Crystal  Symmetry  System  Method  Result
potassium sodium actinium iodide KNa2AcI6  R3, #146  neutral Ac_Na defect (site 1 of 2), supercell of 30 atoms  PBEsol  net μ_spin per cell 2 μ_B; largest atomic spin magnetic moment 0.391 μ_B
Ba6SSe5  C2/m, #12  Te_Se defect (site 2 of 3), 1/15 substitution  DD-r2SCANH  calculated largest energy gap near the Fermi level 3.484 eV; calculated E_gap (HOMO-LUMO) 3.484 eV
platinum indium fluoride PtInF6  C2/m, #12  isolated sheet, number of layers: 1  optB88-vdW  formation enthalpy -1.77 eV per atom
LiSrBi  P4/nmm  (100) surface, 4.8 Å film  MVS  ionization potential (IP) 3.15 eV
palladium zinc arsenide Pd14ZnAs  Amm2, #38  Cu_Pd defect (site 1 of 7), 1/28 substitution  r2SCAN  average DOS within approximately ±0.4 eV of the Fermi level 1.007 states/eV per atom
intermetallic V4Mo3  R-3m, #166  neutral Va_Mo defect (next to 8 V), supercell of 28 atoms  r2SCAN+D3(BJ)  average DOS within approximately ±0.4 eV of the Fermi level 0.914 states/eV per atom
RbAgH2Br4  I222  -  r2SCAN+D3(BJ)-ATM  volume 27.1 Å³ per atom
magnesium lead selenide Mg3Pb4Se7  C2/m, #12  (100) surface plane, 8.3 Å slab  HSE12  calculated bandgap 1.42 eV